Tl2ZrBr5I (No. 107) / r2SCAN / average electron effective mass: 1.33 m₀
LiLaS2 (No. 160) / PBEsol / average electron effective mass: 0.93 m₀
GaSbTeO6 (P312) / PBEsol / average electron effective mass: 0.29 m₀
Zn2HfTiO6 (No. 146) / PBEsol (remark: doubtful) / average electron effective mass: 2.93 m₀
Be2Hg4TeSe5 (No. 8) / r2SCAN / average electron effective mass: 0.08 m₀
RbBaHgAs (No. 216) / TASK / average electron effective mass: 0.23 m₀
RaS2 (C2/c) / TASK (remark: doubtful) / average electron effective mass: 0.57 m₀
Tl2PdHgI6 (No. 12) / mBEEF / average electron effective mass: 1.14 m₀
Zn4SiGeO8 (No. 216) / TASK / average electron effective mass: 0.32 m₀
Zn2SiS4 (No. 227) / BEEF-vdW / average electron effective mass: 0.16 m₀
BaSrHfPtO6 (No. 8) / MS0 (remark: doubtful) / average electron effective mass: 0.43 m₀
Rb2TlKH4 (Cmmm) / LDA / average electron effective mass: 0.43 m₀
Ba4MgS5 (No. 166) / LDA / average electron effective mass: 0.40 m₀
In3Ga4P6As (No. 160) / HLE16 / average electron effective mass: 0.11 m₀
La4O4BrClI2 (I4mm) / HISS+SOC / average electron effective mass: 0.57 m₀
ZnCd4S2Te3 (No. 160) / r2SCAN / average electron effective mass: 0.12 m₀